SrAu2Ga2 (112) [P4/nmm] by r2SCAN => workfunction 3.60 eV
ZrP4O12 [Pbcn] by HSE06 => computed band gap 6.32 eV
ordered Ba1.75Sr1.25MoN4 [P2_1], substitutional phosphorus on the molybdenum site by the study of a defect (r2SCAN, against HSE06's band edges) => ΔHf of the defect at EF = E_VBM + Eg/2 in its most favorable growth limit 0.38 eV
K2PbO2 (potassium plumbite) [P-1] by r2SCAN+rVV10 => lowest formation energy of an AB + BA antisite defect pair 0.84 eV
SF4 [P212121] by HSE06 => computed band gap 6.74 eV
MgNi4Zn8 [I4/mmm] by r2SCAN => net spin moment 0.00 Bohr magnetons per atom
ordered GeTe0.8S0.2 [Imm2] by r2SCAN+rVV10 => formation energy -0.04 eV atom⁻¹
BaAu5 (11-21) [P6/mmm] by r2SCAN => surface energy σ 0.70 J m-2
La3Nb2N6 [I4/mmm] by r2SCAN => B0 165 GPa
Ti3NbPb2C2 [P3m1] by r2SCAN+rVV10 => B0 130 GPa
YAu3Ga2 [Imma] by r2SCAN => theoretical density 11.79 g/cc, decomposition energy (negative if stable) 140 meV/atom, cohesive energy per atom 3.77 eV atom⁻¹, DOS at the Fermi level 0.39 per eV per atom
sarcopside ferrous phosphate by r2SCAN+U => B0 98 GPa